formula  space group  system  functional  ratio of coherences' conductivity κC to total lattice thermal conductivity at 300 K (Boltzmann equation, machine-learned force field) [%]  MLIP-BTE ratio of four-phonon to total scattering for heat-conducting modes at T = 300 K [%]  MFP below which phonons contribute 50% of κ_lat at 300 K (ML potential, BTE) [nm]  κ_lat (a axis, 300 K, MLIP-BTE) [W/(m·K)]  BTE-calculated LTC along the b axis at 300 K using a machine-learning force field (MLFF) [W/(m·K)]  lattice thermal conductivity along the c axis at 300 K (BTE, MLIP) [W/(m·K)]
ZnIn2SnO6  R3  temperature: 300  Boltzmann equation in PET-OMAD, on a structure that the potential relaxed and DFT didn't  5.40  8.7  40.5  6.14  6.14  5.18